DFT results

| compound | case | method | remark | result |
|---|---|---|---|---|
| unsupported (101) nanosheet comprising 3 cationic layers of t-Hf0.5Zr0.5O2 (P42/nmc) | indexed on a 3.6 × 3.6 × 5.2 Å cell, Hf and Zr in alternate planes, in-plane lattice relaxed, with areas as cut, bare | one-shot HSE06 on r2SCAN+rVV10 orbitals and geometries | not checked against measurements; the film left that phase as it relaxed, and what it became depends on the search; the k-mesh can miss a band edge | ionisation energy (mean of both faces) 8.33 eV; electron affinity (mean of both faces) 2.73 eV; theoretical band gap (counting any surface states) 5.60 eV |
| unsupported (110) nanosheet comprising 6 cationic layers of t-ZrO2 (P42/nmc) | 3.6 × 3.6 × 5.2 Å cell setting, -3% equibiaxial strain, adsorbate-free | one-shot HSE06 on r2SCAN+rVV10 orbitals and geometries | not checked against measurements; it may have no barrier to the lower form; only metastable; the k-mesh can miss a band edge | ionisation energy (mean of both faces) 8.61 eV; electron affinity (mean of both faces) 3.42 eV; theoretical band gap (counting any surface states) 5.19 eV |
| (111) slab in vacuum with 5 cation layers cleaved from bulk cubic HfO2 (space group P-43m) | at -1.5% biaxial strain, bare, held to its symmetry | r2SCAN+rVV10 | the same calculation in HSE06 missed its lab check; keeps its phase only while its symmetry is held; the k-mesh can miss a band edge | ionisation energy (from the bulk band edge, polarization's positive face) 7.76 eV; ionisation energy (from the bulk band edge, polarization's negative face) 7.84 eV |
| free-standing TiO2 in the rutile structure (P42/mnm, (100) slab, thickness = 6 cation layers) | clean slab | HSE06 on r2SCAN+rVV10 geometries | not checked against measurements; the k-mesh can miss a band edge | ionisation energy (mean of both faces) 8.65 eV; electron affinity (mean of both faces) 4.90 eV; theoretical band gap (counting any surface states) 3.75 eV |
| a free-standing (01-11) film of 6 cation layers cut from hexagonal (P-3m1) La2O3 | indexed on a 3.9 × 3.9 × 6.1 Å cell, 2×1 cell, with 3 HCl taken up on each face per 55 Å² cell | one-shot HSE06 on r2SCAN+rVV10 orbitals and geometries | not checked against measurements; sensitive to the arrangement of H; the k-mesh can miss a band edge | ionisation energy (face with the higher vacuum level) 8.16 eV; ionisation energy (face with the lower vacuum level) 8.12 eV; electron affinity (face with the higher vacuum level) 2.71 eV; electron affinity (face with the lower vacuum level) 2.67 eV; theoretical band gap (counting any surface states) 5.45 eV |